Cs2U2O7 (C2/m): calculated and measured properties

### Formation energy
| source | value | notes |
|---|---|---|
| r2SCAN+U | -2.985 eV/atom | calculated |
| r2SCAN | -3.031 eV/atom | calculated |
| PBEsol | -2.824 eV/atom | calculated |
| expt. | -3225.5 kJ/mol, or -3.0391 eV/atom | formation enthalpy, single crystal, 298.15 K, recalculated with revised auxiliary data, solution calorimetry |
| expt. | -3220 kJ/mol, or -3.0339 eV/atom | formation enthalpy, 298.15 K |
| expt. | -3220.1 kJ/mol, or -3.034 eV/atom | formation enthalpy, single crystal, 298.15 K, recalculated with revised auxiliary data, solution calorimetry |